Calculations on As incorporated on the O sublattice (next to 4 Al) in calcium titanate-type MgAl2O4 (1/40 substitution) with r2SCAN+D3(BJ)-ATM yield a total magnetic moment per cell of 1 μ_B and a maximum site-projected spin moment of 0.376 μ_B.
With HSE06 hybrid DFT, we obtain for Cd2SnS2Se [P3m1] a calculated maximum gap around the Fermi energy of 0.429 eV and a calculated E_LUMO − E_HOMO of 0.429 eV.
Calculations on P substituting for O in LiH2OCl [Pmma] (1 in 8) with r2SCAN meta-GGA yield a ΔE_sub of 5.60 eV.
With HSE03, we obtain for RhPd7 [Fm-3m] an electronic DOS in a window of about ±0.4 eV centered on the Fermi energy of 1.318 states/eV per atom.
With GAM, we obtain for In2TeMoO8 [Cmmm] (remark: doubtful: it includes the strain energy of another functional's geometry) an enthalpy of formation of -1.26 eV/atom.
Calculations on Zn incorporated on the Ni sublattice in delta-Al3Ni2 [P-3m1] (1/12 substitution) with DFT (PBEsol) yield a ΔE_sub of 1.35 eV.
With HSE06 hybrid DFT, we obtain for a neutral Ti vacancy in ZrTiAs2Te2 [Imm2] (30-atom cell) an electronic DOS in a window of about ±0.4 eV centered on the Fermi energy of 0.314 states/eV per atom.
With r2SCAN meta-GGA, we obtain for the (11-20) face of B2PSb [R3m] (10.4-Å-thick slab) an ionization potential (IP) of 4.84 eV.
With HSE06 hybrid DFT, we obtain for Np incorporated on the U sublattice in K2UO4 [I4/mmm] (1/5 substitution) (remark: doubtful) a calculated maximum gap around the Fermi energy of 3.752 eV.
With r2SCAN meta-GGA, we obtain for Al incorporated on the Hg sublattice (4-fold site) in Rb5Hg19 [I4/m] (1/19 substitution) a lattice constant a of 11.65 Å, a c-axis length of 11.00 Å, an average distance from the dopant site to its 4 nearest neighbors of 2.700 Å and a ΔV/V (per-atom volumes) of -1.913 %.
Calculations on the (100) face of ScZr2Zn5 [I4/mmm] (8.9-Å-thick slab) with HISS yield a work function φ of 3.99 eV.
With DFT (PBEsol), we obtain for a thin (100)-oriented layer of Y2RhNiAl (~8 Å thick, indexed on the ordered crystal's axes) a work function φ of 3.57 eV.
With B3PW91, we obtain for a neutral S vacancy (6-fold site) in K2TiS3 [C2/c] (24-atom cell) a calculated maximum gap around the Fermi energy of 1.903 eV and a calculated E_LUMO − E_HOMO of 1.333 eV.
Calculations on Zr4Nb2Fe3Zn3 [C2/m] with DFT (PBEsol) yield an enthalpy of formation of -0.16 eV/atom.
Calculations on a sheet of HfZr2TiS8 [Pm] (2 layers) with r2SCAN+D3(BJ) yield a CBM depth below vacuum of 5.63 eV.
Calculations on a neutral H interstitial in ZnNbF6 [P312] (24-atom simulation cell) with DFT (PBEsol) yield an electronic DOS in a window of about ±0.4 eV centered on the Fermi energy of 0.782 states/eV per atom.
With optB88-vdW, we obtain for Zn incorporated on the In sublattice (site 1 of 3) in AuInBi [P3m1] (1/12 substitution) (remark: doubtful: it includes the strain energy of another functional's geometry) a ΔE_sub of 0.27 eV.
With r2SCAN meta-GGA, we obtain for K2TaNbO6 [Imm2] (remark: doubtful) a harmonic mean of the directional hole effective masses of 1.489 m_e.
With vdW-DF2, we obtain for an atomically thin sheet of CaPb2O2Cl2 [C2/m] (2-layer) a CBM depth below vacuum of 3.48 eV.
Calculations on B incorporated on the C sublattice in Ba3RhC3N3 [P63/m] (1/12 substitution) with DFT (PBEsol) (remark: doubtful) yield a total magnetic moment per cell of 0.144 μ_B and a maximum site-projected spin moment of 0.006 μ_B.
Calculations on a neutral vacancy on the Mn sublattice in Rb2MnF5 [P4/mmm] (32-atom supercell, elemental reference states) with HSE06 hybrid DFT (remark: doubtful: it includes the strain energy of another functional's geometry) yield an energy of formation of 10.59 eV.
With PET-MAD-S 1.6 (machine-learned potential), we obtain for SrPb2Se3 [Immm] an enthalpy of formation of -1.26 eV/atom.
Calculations on Ti4AgC3 [P63/mmc] with HSE06 hybrid DFT yield an electronic DOS in a window of about ±0.4 eV centered on the Fermi energy of 0.320 states/eV per atom, a shear modulus (VRH average) of 94.59 GPa, a Hill Young's modulus EH of 239.9 GPa, an elastic tensor component C11 of 402.4 GPa, an elastic tensor component C12 of 103.4 GPa and an elastic tensor component C13 of 64.70 GPa.
Calculations on As substituting for O (4-fold site) in orthorhombic CaZrO3 [Pnma] (1 in 24) with DFT-LDA yield a total magnetic moment per cell of 1 μ_B and a maximum site-projected spin moment of 0.332 μ_B.
Calculations on a neutral He interstitial in Cs2ZnS2 [Ibam] (30-atom cell, from the pure elements) with r2SCAN meta-GGA yield an energy of formation of 0.19 eV.
Calculations on a neutral vacancy on the Si sublattice (8-fold site) in Ca2ScPt4Si3 [C222] (30-atom simulation cell) with DFT (PBEsol) yield a mean outward displacement of first-shell atoms from the defect site of 0.090 Å and a displacement d_max of the most displaced host atom of 0.273 Å.
Calculations on the (100) face of SrMg2O3 [Immm] (8.3-Å-thick slab) with HISS+SOC yield a calculated smallest valence-to-conduction band gap at the same k-point of 3.774 eV.
Calculations on P incorporated on the S sublattice (site 3 of 3) in TaW2S5Se [Cm] (P doping level: 20%) with r2SCAN+D3(BJ) yield a lattice constant a of 5.649 Å, a cell parameter along the b axis of 9.819 Å, a c-axis length of 6.285 Å, an average distance from the dopant site to its 3 nearest neighbors of 2.419 Å and a ΔV/V (per-atom volumes) of -1.321 %.
With r2SCAN+D3(BJ), we obtain for P incorporated on the Al sublattice in Rh2O3(II)-type Al2O3 (1/16 substitution) a ΔE_sub of 6.72 eV.
With PBEsol+DMFT, we obtain for the (111) face of Co3Si [Pm-3m] (11.9-Å-thick slab) a maximum dynamically screened moment of a d shell in the paramagnetic state of 0.781 μ_B, a largest unscreened (instantaneous) d-shell local moment of 1.585 μ_B and a quasiparticle mass enhancement of 2.041.
Calculations on a neutral H interstitial in BaTiN2 [P4/nmm] (32-atom simulation cell) with r2SCAN meta-GGA (remark: doubtful) yield a total magnetic moment per cell of 0.185 μ_B and a maximum site-projected spin moment of 0.023 μ_B.
Calculations on In substituting for Si in CoAl6Si2 [P31m] (1 in 12) with PET-OMat-S (machine-learned potential) yield a ΔE_sub of 0.73 eV.